Simulation summary

According to SevenNet-0 (machine-learned potential), ordered Cd0.5Zn0.5O (space group P3m1) has a volume of 14.6 A^3/atom. According to MACE-MPA-0+D3(BJ) (machine-learned potential), MoWSe2Te2 (space group P-6m2) (1 + 1 superlattice) has a volume of 22.3 A^3/atom.